{"formula": "InMe3 adsorbed on bare TiN(100)", "case": "coverage 0.86 per nm², intact", "xc": "r²SCAN+rVV10", "shortest adsorbate–surface In–N distance [Å]": 2.33, "largest change in d(In–C) from the free to the adsorbed molecule [Å]": 0.047}
{"formula": "InMe3 adsorbed on Si(100)-(2×1), with one NH2 and one H on each dimer, and every NH2 on the same side of the row", "case": "molecular adsorption, coverage 0.85 nm⁻²", "xc": "r²SCAN+rVV10", "shortest adsorbate–surface In–N distance [Å]": 2.39, "largest change in d(In–C) from the free to the adsorbed molecule [Å]": 0.027}